Computed values

- MgIn3Sn2 in Cmmm: HSE06 DOS near E_F (about ±0.2 eV) 0.397 states/eV per atom
- V5Al3 in I4/mmm, (100) face, 3.7 Å slab: HISS (remark: doubtful: it includes the strain energy of another functional's geometry) specific surface energy 2.33 J m⁻²
- MgRh2Si in Fm-3m, (110) face, 10.5 Å slab: HSE06 (remark: doubtful) DOS near E_F (about ±0.2 eV) 0.240 states/eV per atom
- Ca2ZrSnN4 in P2/m: r²SCAN+SOC calculated widest band gap in the vicinity of the Fermi level 1.468 eV, calculated E_gap (HOMO-LUMO) 1.468 eV
- paramontroseite VO2 in Pnma: PBEsol+DMFT largest long-lived d-shell local moment in the paramagnetic state 0.705 μB, largest unscreened (instantaneous) d-shell local moment 1.584 μB
- Sr3BiO6 in R-3, Sb_Bi, 1 in every 4 substituted: vdW-DF-C09 DOS near E_F (about ±0.4 eV) 1.015 states/eV per atom
- In3B2PAs4 in Imm2, (100) face, 3.8 Å slab: r²SCAN+SOC valence band maximum below the vacuum level 4.38 eV
- Hf4S4SeTe3 in P3m1, O substituting for S (site 2 of 4), 1 in 12: HSE06+D3(BJ) substitution energy -1.76 eV